Simulation summary

β-germanium(IV) nitride, C-for-N substitution (site 2 of 2), 1 out of 16; HSE06@PBE; calculated gap between the highest occupied and lowest unoccupied levels: 2.045 eV; total spin moment per cell: 1 μB; maximum local spin moment: 0.245 μB
AlN (space group F-43m), Se substituting for N, 1 in 16; DFT (PBEsol); calculated gap between the highest occupied and lowest unoccupied levels: 0.000 eV
γ-lithium metaborate, Co-for-B substitution, 1 out of 8; PBEsol0; calculated gap between the highest occupied and lowest unoccupied levels: 4.210 eV; total spin moment per cell: 4 μB; maximum local spin moment: 3.017 μB
zinc-blende Si0.5Ge0.5, neutral Ge vacancy defect, 32-atom supercell; DFT (PBE) (remark: doubtful: the moment doesn't fit the electron count, so bands are partly filled on this k-mesh); calculated gap between the highest occupied and lowest unoccupied levels: 0.000 eV